First-principles data

formula	space group	method	magnetization M [Bohr magnetons per atom]
tetragonal Zr4NiZn	I422	r2SCAN	0.0